When the band of the Si-C stretch of CH3 bonded to Si (mixed with the symmetric Si-N stretch of NH bonded to two Si; one mode per cell) at the reacting site after the step N-H* + SiMe3Cl → N-SiMe3* + HCl on β-Si3N4(0001) with 6.0 NH2 and 6.0 NH per nm² (1.5 nm² cell) is calculated with r²SCAN+rVV10 (remark: the product may have lower forms), the average bond length for the stretching mode is 1.872 Å and the longitudinal interatomic force constant (Cartesian IFC) of the bond is 14.4 eV/Å².

We ran r²SCAN+rVV10//rev-vdW-DF2 on single-atom Si adsorbate on the Pt(111) facet (remark: the same calculation in rev-vdW-DF2 missed its lab check) and found that its E_f (vs. SiH4(g), H2(g)) is -1.94 eV.

We ran LAK on r²SCAN geometries on P-4m2 GaAlAs2 with 3.4×10²⁰ Si atoms/cm³ occupying 1.56% of the As positions (neutral dopants arranged periodically in an ordered alloy, fixed undoped r2SCAN cell, without spin-orbit interaction) (remark: the same calculation in HSE06 missed its lab check) and found that its optical (conductivity) effective mass of holes in the c direction (undoped host, RBA, same carrier density) is 0.482 m₀ and its optical mass m*_opt normal to c (undoped host, rigid bands, same hole concentration) is 0.484 m₀.

When the MoSi2(10-11) surface reaction SiH3CH3* → SiH2CH3* + H* (hexagonal crystal structure, Si-terminated slab) is calculated with r²SCAN+rVV10//rev-vdW-DF2 (remark: the same calculation in rev-vdW-DF2 missed its lab check), the forward barrier E_a,fwd, referenced to the adsorbed reactant is 0.42 eV and the transition-state energy relative to the gas-phase reactant is 0.10 eV.